Calculated properties

[TASK on r2SCAN geometries] tetragonal SnO₂ (P42/mnm) doped with 5.7×10²⁰ cm⁻³ W (2.08% of the Sn sites), periodic array of neutral dopants, at the undoped r2SCAN lattice, no spin-orbit coupling (remark: not checked against measurements; dopant states pin the Fermi level, so the carrier count is an estimate): calculated mean energy of the majority-spin W d level in the gap (above the valence band edge) = 1.77 eV, calculated bottom of the majority-spin W d level in the gap (above the valence band edge) = 1.77 eV, calculated top of the majority-spin W d level in the gap (above the valence band edge) = 1.77 eV, filling of the majority-spin W d level in the gap = 100 %, share on W of the majority-spin W d level in the gap = 71 %
[HSE06 on r2SCAN geometries] tungsten-doped R3m InGaZnO₄ with a dopant concentration of 1.4×10²¹ cm⁻³ (11.1% of the zinc sites), crystal with Ga and Zn in separate layers, periodic array of neutral dopants, at the undoped r2SCAN lattice, site symmetry m, no spin-orbit coupling (remark: not checked against measurements): calculated mean energy of the majority-spin W d level in the gap (above the valence band edge) = 2.63 eV, calculated bottom of the majority-spin W d level in the gap (above the valence band edge) = 2.60 eV, calculated top of the majority-spin W d level in the gap (above the valence band edge) = 2.66 eV, filling of the majority-spin W d level in the gap = 100 %, share on W of the majority-spin W d level in the gap = 71 %